Computed values

We ran r2SCAN on W2NiPt in Pmmm, orthorhombic and found that its volume is 14.3 Å³ per atom.
We ran r2SCAN on SrCu2GeSe4 in I-42m and found that its volume is 23.6 Å³ per atom.